* InO$_{6}$V$_{2}$ [C2/m, #12]: HSE06 net magnetization 0.0 μB/atom
* HoKTe$_{4}$ [P4/nbm, #125]: G₀W₀@r²SCAN (remark: 4f levels left out) theoretical G0W0 band gap 0.95 eV
* GaO$_{6}$SbSr$_{2}$ [I4/m, #87]: r²SCAN density ρ 6.30 g/cc, energy above the convex hull of competing phases -13 meV atom⁻¹, energy of cohesion 5.07 eV/atom; vs experiment: density = 6.22 g/cm³ (tetragonal)
* TaRe2B [Cmcm], (010) surface: RPBE (remark: on (010)) RPBE energy barrier for dissociative chemisorption of N$_{2}$(g) 0.00 eV